DFT results

Sr2FeNbO6 (Fm-3m) by HSE06 -> calculated band gap 3.5 eV [experiment: band gap = 2.06 eV (cubic double perovskite)]
ScTe3 (Cmcm) by r²SCAN+rVV10 -> calculated band gap 0.0 eV
Sr₂ZnSbN (No. 11) by HSE06 -> calculated band gap 1.0 eV
PtAsS (No. 198) by HSE06 -> calculated band gap 0.0 eV